With HSE06 on r2SCAN geometries, we obtain for a Ga atom (with a share of the trapped electrons; neighbours O at 1.86, 1.87 and 2.00 Å; nearest metal In at 2.77 Å; 1.63 Å from the defect) at an O vacancy (charge 0; the missing O was bonded to 1 In and 1 Ga; nearest metals In at 1.6 Å, Ga at 1.6 Å, In at 3.2 Å, Zn at 3.6 Å and Ga at 3.8 Å) in low-density non-crystalline InGaZnO₄ (mass density 4.75 g/cm³) (remark: such values missed their lab check; a learned potential made the glass; the sign means little, as η is near 1) a ⁷¹Ga quadrupolar coupling constant C_Q of 18.2 MHz and an asymmetry parameter η of the electric field gradient tensor of 0.98.

Calculations on a Ga atom (bonded to 4 O at 1.80 to 1.87 Å) (the 2nd highest in coupling of 3 such) in a-GaZnO (Ga:Zn = 1:2) (pristine, quenched model 2) with HSE06 on r2SCAN geometries (remark: such values missed their lab check; a learned potential made the glass) yield a ⁷¹Ga quadrupolar coupling constant C_Q of -9.8 MHz.

Calculations on a Ga atom (bonded to 4 O; 3.16 Å from the defect) at interstitial H (charge +1; as a hydroxyl; nearest metals Ga at 2.4 Å, Zn at 2.5 Å, Ga at 3.2 Å, In at 3.3 Å and In at 3.6 Å) in amorphous In-Ga-Zn-O (In:Ga:Zn = 1:1:2) with HSE06 on r2SCAN geometries (remark: such values missed their lab check; a learned potential made the glass) yield a ⁷¹Ga quadrupolar coupling constant C_Q of 22.4 MHz.

With r2SCAN meta-GGA, we obtain for a Ga atom (bonded to 4 O; 2.30 Å from the defect) at interstitial H (charge -1; as a hydroxyl; nearest metals Ga at 2.3 Å, Zn at 2.4 Å, Ga at 2.5 Å, Ga at 2.6 Å and Ga at 2.7 Å) in amorphous Ga-Zn oxide (Ga:Zn = 5:1) (remark: such values missed their lab check; a learned potential made the glass; metals trap two of the electrons, and in HSE06 such forms are almost never as stable as charge +1; includes a lasting rearrangement of the glass) a ⁷¹Ga quadrupolar coupling constant C_Q of 14.6 MHz and an asymmetry parameter η of the electric field gradient tensor of 0.63.

With HSE06 on r2SCAN geometries, we obtain for a Ga atom (bonded to 4 O at 1.87 to 1.96 Å) in amorphous In-Ga-Zn-O (In:Ga:Zn = 1:3:2) (pristine, quenched model 2) (remark: such values missed their lab check; a learned potential made the glass; the sign means little, as η is near 1) a ⁷¹Ga quadrupolar coupling constant C_Q of -16.7 MHz.

Calculations on a Ga atom (bonded to 4 O at 1.81 to 1.86 Å) in amorphous In-Ga-Zn-O (In:Ga:Zn = 2:1:2) (pristine, quenched model 3) with r2SCAN with semicore states (remark: such values missed their lab check; a learned potential made the glass) yield a ⁷¹Ga quadrupolar coupling constant C_Q of -13.0 MHz.

With LAK on r2SCAN geometries, we obtain for a Ga atom (bonded to 5 O; 3.44 Å from the defect) at an O vacancy (charge 0; the missing O was bonded to 3 Ga; nearest metals Ga at 1.5 Å, Ga at 1.6 Å, Ga at 2.2 Å, Ga at 3.4 Å and Ga at 3.5 Å) in amorphous form of Ga₂O₃ (remark: such values missed their lab check; a learned potential made the glass) a ⁷¹Ga quadrupolar coupling constant C_Q of 15.1 MHz.

Calculations on a Ga atom (bonded to 4 O; 3.58 Å from the defect) at an O vacancy (charge 0; the missing O was bonded to 3 In and 1 Ga; nearest metals In at 1.7 Å, In at 2.0 Å, Ga at 2.2 Å, In at 2.7 Å and Ga at 3.3 Å) in a-InGaO (In:Ga = 2:1) with HSE06 on r2SCAN geometries (remark: such values missed their lab check; a learned potential made the glass; includes a lasting rearrangement of the glass) yield a ⁷¹Ga quadrupolar coupling constant C_Q of 23.6 MHz.

With LAK on r2SCAN geometries, we obtain for a Ga atom (bonded to 5 O; to 4 O without the defect; 3.29 Å from the defect) at interstitial H (charge -1; as a hydroxyl; nearest metals In at 2.6 Å, Ga at 2.6 Å, In at 2.6 Å, Ga at 2.9 Å and Ga at 3.3 Å) in amorphous In-Ga-Zn oxide (In:Ga:Zn = 1:2:1) (remark: such values missed their lab check; a learned potential made the glass; metals trap two of the electrons, and in HSE06 such forms are almost never as stable as charge +1; includes a lasting rearrangement of the glass) a ⁷¹Ga quadrupolar coupling constant C_Q of -13.8 MHz.

With r2SCAN meta-GGA, we obtain for a Ga atom (bonded to 5 O; to 4 O without the defect; 3.87 Å from the defect) at interstitial H (charge -1; as H on metal; nearest metals In at 1.8 Å, In at 1.9 Å, Ga at 2.8 Å, Ga at 3.0 Å and Ga at 3.7 Å) in amorphous In-Ga oxide (In:Ga = 3:1) (remark: such values missed their lab check; a learned potential made the glass; usually not the lowest form at this charge) a ⁷¹Ga quadrupolar coupling constant C_Q of -17.5 MHz and an asymmetry parameter η of the electric field gradient tensor of 0.59.

With r2SCAN meta-GGA, we obtain for a Ga atom (bonded to 5 O; 3.91 Å from the defect) at an O vacancy holding one H (charge +1; as H on metal; the missing O was bonded to 3 In; nearest metals In at 2.0 Å, In at 2.2 Å, In at 2.5 Å, Ga at 3.4 Å and In at 3.4 Å) in a-InGaO (In:Ga = 1:1) (remark: such values missed their lab check; a learned potential made the glass) a ⁷¹Ga quadrupolar coupling constant C_Q of 21.3 MHz and an asymmetry parameter η of the electric field gradient tensor of 0.72.

With r2SCAN meta-GGA, we obtain for a Ga atom (bonded to 4 O; 2.95 Å from the defect) at an O vacancy holding one H (charge +1; as H on metal; the missing O was bonded to 3 Ga; nearest metals Ga at 1.8 Å, Ga at 2.3 Å, Ga at 2.8 Å, Ga at 3.0 Å and Ga at 3.1 Å) in amorphous In-Ga-Zn oxide (In:Ga:Zn = 1:4:1) (remark: such values missed their lab check; a learned potential made the glass) a ⁷¹Ga quadrupolar coupling constant C_Q of 23.2 MHz and an asymmetry parameter η of the electric field gradient tensor of 0.64.